DFT results

formula	space group	case	functional	remark	surface energy per unit area [J/m²]
BiPt3O4	Pm-3n	(211) surface	DFT (PBEsol)	perhaps lowered by a distortion	0.41
HfTaCo2	Fm-3m	(211) surface	r2SCAN meta-GGA	-	2.63
LiNa5B6O12	P1	(1-21) slab	r2SCAN meta-GGA	-	0.65
AlTaFe2	Cm	(20-1) slab	r2SCAN meta-GGA	-	2.53
Ga2Mn2Pa	I4/mmm	(102) slab	r2SCAN meta-GGA	-	1.81
Mn4Se3O12Te	Pm	(001) slab	r2SCAN+U	-	0.31
PdRh2Nb	R-3m	(10-11) slab	r2SCAN meta-GGA	-	2.34
PbSr2TeSe2	I4/mmm	(114) slab	r2SCAN+rVV10	-	0.57